Calculated properties

According to r2SCAN meta-GGA, Cl substituting for O (4-fold site) in Na4SeSO8 [F222] (1 in 16) has an energy of substitution of 1.6 eV.
According to DFT (PBEsol), In4Ga2AsP2Sb3 [P1] has a volume of 28 Å³/atom.
According to DFT (PBEsol), CdZn3O4 [Amm2] has a cell length a of 3.305 Å, a b-axis lattice constant of 7.863 Å, a unit cell dimension c of 8.285 Å, a mass density of 5.747 g/cm3, an average distance from each atom to its closest neighbor of 1.983 Å and an average distance d_avg from Zn to the 4 nearest atoms of 1.989 Å.
According to DFT (PBEsol), the (100) surface of TiSiO4 [Cmmm] (12.5 Å film) has an E_surf of 0.8 J m⁻².
At the RPBE+D3 level, BaAg2As2 [I4/mmm] shows an average DOS within approximately ±0.4 eV of the Fermi level of 0.344 states/eV per atom.
According to DFT-LDA, WHfS2Te2 [P3m1] has an average DOS within approximately ±0.4 eV of the Fermi level of 0.440 states/eV per atom.
According to MS2, a sheet of Bi2BrI2Cl3 (remark: doubtful: it includes the strain energy of another functional's geometry) has an enthalpy of formation of -0.8 eV/atom.
At the DFT (PBE) level, L12 Ni3Pt (111) (slab thickness = 4.2 Å) shows an average DOS within approximately ±0.2 eV of the Fermi level of 1.819 states/eV per atom, a spin polarization near the Fermi level of -78.19 % and a largest local spin magnetic moment μ_spin of 0.763 Bohr magnetons.
At the PET-MAD-S 1.6+D3(BJ) (machine-learned potential) level, InScNP (11-20) [R3m] (slab thickness = 3.8 Å) shows an E_surf of 0.7 J m⁻².
According to DFT (PBE), rock-salt NaBr (110) (slab thickness = 4.2 Å) (remark: doubtful: it includes the strain energy of another functional's geometry) has an E_surf of 0.2 J m⁻². In experiments on NaBr (Fm-3m), the surface energy is 0.178 J/m² ((001) face, extrapolated to 0 K, cleavage or contact angle).
At the DFT (PBE) level, GaIn2H9 [P-3m1] (remark: doubtful) shows an average distance from each atom to its closest neighbor of 1.836 Å.
At the DFT-LDA level, HfTi2N3 [P-3m1] shows an average DOS within approximately ±0.4 eV of the Fermi level of 0.370 states/eV per atom.